Calculated properties

We ran HSE06+D3(BJ) on triclinic C20H10N2 in P-1 (under 4.5 GPa) and found that its computed smallest direct gap is 1.177 eV and its hole mass (harmonic mean over directions) is 1.941 m_e. When orthorhombic AuCu5Co4Hf6 in Amm2 (under 4 GPa) is calculated with DFT-r2SCAN, the longest distance from Cu to its first shell of neighbours is 3.152 Å and the change in volume is -2.475 %. We ran TASK on CaLa2Ni4Ga2 in C2/m and found that its density of states within about 0.2 eV of the Fermi level is 0.560 states/eV per atom. We ran rev-vdW-DF2 on Pb5GeO8 in P-1 (-1% biaxial strain in the (001) plane) (remark: doubtful) and found that its mean electron effective mass is 1.45 m_e. When CaIn2SiO6 in Cc (-3.6% biaxial strain in the (001) plane, other dimensions held) is calculated with DFT-r2SCAN, the mean electron effective mass is 0.37 m_e. We ran TM on InSnSb in Cm (remark: doubtful: it includes the strain energy of another functional's geometry) and found that its formation energy is 0.0 eV/atom. When cubic ScCaRaPO6 in F-43m is calculated with RS-DDH, the computed band gap is 5.8 eV. We ran DFT-r2SCAN on triclinic MnCa2N3 in P-1 and found that its largest spin moment on one atom is 1.200 μB. When orthorhombic ordered SrSn0.75Si0.25 in Pmm2 (-1.5% uniaxial deformation along [001]) is calculated with DFT-PBEsol, the density of states within about 0.2 eV of the Fermi level is 0.431 states/eV per atom, the energy relative to the unstrained cell is 1.377 meV/atom and the uniaxial stress, positive in tension is -0.976 GPa. We ran DFT-PBEsol on triclinic Al2Ga2Li4Se3S5 in P1 and found that its volume is 21 Å³/atom. We ran DFT-HSE06 on monoclinic CdBH5 in C2/c ((001) biaxial strain, ε_∥ = -1.5%, ε_⊥ = 0) and found that its mean distance to the nearest neighbour is 1.401 Å, its shortest distance from Cd to its first shell of neighbours is 1.836 Å and its longest distance from Cd to its first shell of neighbours is 1.836 Å. We ran PET-OMat-S+D3(BJ) (machine-learned potential) on hexagonal ordered GaTe0.5Se0.5 in P6_3mc (biaxially strained by -1.6% in the (0001) plane) and found that its energy relative to the unstrained cell is 4.264 meV/atom and its mean in-plane stress, positive in tension is -1.621 GPa.